Simulation summary

HSE06 on r2SCAN geometries run on InGaZnO4 (amorphous, low density, 4.75 g/cm³), Ga atom (bonded to 4 O; 3.93 Å from the defect) at interstitial H (charge +1; as a hydroxyl; nearest metals Zn at 2.4 Å, In at 2.5 Å, Zn at 2.8 Å, Zn at 2.9 Å and Ga at 3.2 Å) (remark: such values missed their lab check; a learned potential made the glass; includes a lasting rearrangement of the glass) finished: ⁷¹Ga C_Q = 17.7 MHz
LAK on r2SCAN geometries run on amorphous In-Ga-Zn oxide (In:Ga:Zn = 2:1:1), Ga atom (with a share of the trapped electrons; neighbours O at 1.83, 1.87 and 1.89 Å; nearest metal In at 2.62 Å; 4.23 Å from the defect) at interstitial H (charge -1; as a hydroxyl; nearest metals In at 2.8 Å, In at 2.8 Å, In at 2.9 Å, In at 3.0 Å and In at 3.1 Å) (remark: such values missed their lab check; a learned potential made the glass; it may ionize in a larger cell; metals trap two of the electrons, and in HSE06 such forms are almost never as stable as charge +1; includes a lasting rearrangement of the glass) finished: ⁷¹Ga C_Q = 15.0 MHz, EFG asymmetry parameter η = 0.42
r2SCAN meta-GGA run on amorphous In-Ga-O with In:Ga = 1:2, Ga atom (bonded to 5 O; 3.83 Å from the defect) at an O vacancy holding one H (charge -1; as H on metal; the missing O was bonded to 4 In; nearest metals In at 2.0 Å, In at 2.1 Å, In at 2.2 Å, In at 2.8 Å and Ga at 3.3 Å) (remark: such values missed their lab check; a learned potential made the glass; metals trap two of the electrons, and in HSE06 such forms are almost never as stable as charge +1; the sign means little, as η is near 1) finished: ⁷¹Ga C_Q = -8.7 MHz, EFG asymmetry parameter η = 0.95
LAK on r2SCAN geometries run on amorphous Ga-Zn oxide (Ga:Zn = 2:1), Ga atom (with a share of the trapped electrons; neighbours O at 1.87, 1.87 and 1.98 Å; nearest metal Ga at 2.60 Å; 1.51 Å from the defect) at an O vacancy (charge 0; the missing O was bonded to 2 Ga and 1 Zn; nearest metals Ga at 1.5 Å, Ga at 1.7 Å, Zn at 2.2 Å, Ga at 3.2 Å and Ga at 3.3 Å) (remark: such values missed their lab check; a learned potential made the glass) finished: ⁷¹Ga C_Q = 18.6 MHz, EFG asymmetry parameter η = 0.81
HSE06 on r2SCAN geometries run on a-InGaZnO (In:Ga:Zn = 2:2:1), Ga atom (bonded to 4 O; 3.71 Å from the defect) at interstitial H (charge -1; as H on metal; nearest metals In at 1.9 Å, In at 2.0 Å, Ga at 2.8 Å, Ga at 3.0 Å and In at 3.3 Å) (remark: such values missed their lab check; a learned potential made the glass; usually not the lowest form at this charge) finished: ⁷¹Ga C_Q = 20.8 MHz
r2SCAN meta-GGA run on amorphous In-Ga-O with In:Ga = 1:1, Ga atom (bonded to 5 O; to 4 O without the defect; 3.79 Å from the defect) at an O vacancy holding one H (charge -1; as H on metal; the missing O was bonded to 1 In and 2 Ga; nearest metals In at 1.5 Å, Ga at 1.7 Å, Ga at 2.7 Å, Ga at 3.5 Å and In at 3.7 Å) (remark: such values missed their lab check; a learned potential made the glass; metals trap two of the electrons, and in HSE06 such forms are almost never as stable as charge +1) finished: ⁷¹Ga C_Q = -10.0 MHz, EFG asymmetry parameter η = 0.19
r2SCAN meta-GGA run on a-InGaZnO (In:Ga:Zn = 1:1:2), Ga atom (bonded to 4 O; 3.72 Å from the defect) at an O vacancy holding one H (charge -1; as H on metal; the missing O was bonded to 1 In and 2 Zn; nearest metals Zn at 1.9 Å, Zn at 2.3 Å, Zn at 2.9 Å, In at 2.9 Å and Zn at 3.3 Å) (remark: such values missed their lab check; a learned potential made the glass; it may ionize in a larger cell; metals trap two of the electrons, and in HSE06 such forms are almost never as stable as charge +1; includes a lasting rearrangement of the glass) finished: ⁷¹Ga C_Q = 15.4 MHz, EFG asymmetry parameter η = 0.39
r2SCAN meta-GGA run on a-InGaZnO (In:Ga:Zn = 4:2:3), Ga atom (neighbours O at 1.84, 1.86 and 1.88 Å; H at 1.72 and 1.91 Å; nearest metal In at 3.02 Å; 1.72 Å from the defect) at an O vacancy holding two H (charge 0; as two H on metals; the missing O was bonded to 2 In and 2 Ga; nearest metals Ga at 1.7 Å, Ga at 2.2 Å, In at 2.4 Å, In at 2.4 Å and Zn at 3.6 Å) (remark: such values missed their lab check; a learned potential made the glass) finished: ⁷¹Ga C_Q = 23.4 MHz, EFG asymmetry parameter η = 0.52
HSE06 on r2SCAN geometries run on amorphous Ga2O3, Ga atom (bonded to 4 O; to 5 O without the defect; 3.14 Å from the defect) at an O vacancy holding two H (charge 0; as two H on metals; the missing O was bonded to 3 Ga; nearest metals Ga at 1.7 Å, Ga at 1.9 Å, Ga at 2.1 Å, Ga at 2.9 Å and Ga at 3.2 Å) (remark: such values missed their lab check; a learned potential made the glass) finished: ⁷¹Ga C_Q = 22.1 MHz
LAK on r2SCAN geometries run on a-InGaZnO (In:Ga:Zn = 1:3:6), Ga atom (bonded to 4 O; 2.81 Å from the defect) at interstitial H (charge +1; as a hydroxyl; nearest metals Zn at 2.4 Å, Zn at 2.5 Å, Zn at 2.5 Å, Zn at 2.6 Å and Ga at 2.8 Å) (remark: such values missed their lab check; a learned potential made the glass) finished: ⁷¹Ga C_Q = 20.1 MHz
r2SCAN with semicore states run on a-InGaZnO (In:Ga:Zn = 3:1:2), Ga atom (bonded to 5 O at 1.90 to 2.16 Å), pristine, quenched model 2 (remark: such values missed their lab check; a learned potential made the glass) finished: ⁷¹Ga C_Q = -14.2 MHz
HSE06 on r2SCAN geometries run on amorphous In-Ga-Zn oxide (In:Ga:Zn = 1:3:2), Ga atom (bonded to 4 O; 3.07 Å from the defect) at an O vacancy holding two H (charge +2; as one H on metal and a hydroxyl; the missing O was bonded to 1 Ga and 3 Zn; nearest metals Ga at 1.7 Å, Zn at 2.1 Å, Zn at 2.2 Å, Zn at 2.7 Å and Ga at 3.0 Å) (remark: such values missed their lab check; a learned potential made the glass; includes a lasting rearrangement of the glass; the sign means little, as η is near 1) finished: ⁷¹Ga C_Q = 10.5 MHz
LAK on r2SCAN geometries run on a-InGaZnO (In:Ga:Zn = 1:2:1), Ga atom (bonded to 4 O; 3.97 Å from the defect) at an O vacancy holding one H (charge -1; as H on metal; the missing O was bonded to 3 In and 1 Ga; nearest metals Ga at 2.3 Å, In at 2.3 Å, In at 2.4 Å, In at 2.5 Å and Zn at 3.1 Å) (remark: such values missed their lab check; a learned potential made the glass; it may ionize in a larger cell; metals trap two of the electrons, and in HSE06 such forms are almost never as stable as charge +1; includes a lasting rearrangement of the glass; the sign means little, as η is near 1) finished: ⁷¹Ga C_Q = 12.7 MHz
r2SCAN meta-GGA run on amorphous Ga-Zn-O with Ga:Zn = 1:1, Ga atom (bonded to 4 O at 1.80 to 1.93 Å), pristine, quenched model 2 (remark: such values missed their lab check; a learned potential made the glass) finished: ⁷¹Ga C_Q = 18.8 MHz, EFG asymmetry parameter η = 0.72
HSE06 on r2SCAN geometries run on amorphous Ga-Zn oxide (Ga:Zn = 5:1), Ga atom (with a share of the trapped electrons; neighbours O at 1.86, 1.90 and 1.97 Å; nearest metal Zn at 2.46 Å; 3.35 Å from the defect) at interstitial H (charge -1; as a hydroxyl; nearest metals Ga at 2.3 Å, Zn at 2.8 Å, Ga at 3.0 Å, Ga at 3.1 Å and Ga at 3.1 Å) (remark: such values missed their lab check; a learned potential made the glass; metals trap two of the electrons, and in HSE06 such forms are almost never as stable as charge +1) finished: ⁷¹Ga C_Q = -28.4 MHz, EFG asymmetry parameter η = 0.75
LAK on r2SCAN geometries run on amorphous In-Ga-O with In:Ga = 1:5, Ga atom (bonded to 4 O; 2.72 Å from the defect) at interstitial H (charge -1; as a hydroxyl; nearest metals Ga at 2.5 Å, Ga at 2.5 Å, Ga at 2.7 Å, Ga at 3.0 Å and Ga at 3.1 Å) (remark: such values missed their lab check; a learned potential made the glass; metals trap two of the electrons, and in HSE06 such forms are almost never as stable as charge +1; includes a lasting rearrangement of the glass) finished: ⁷¹Ga C_Q = 20.4 MHz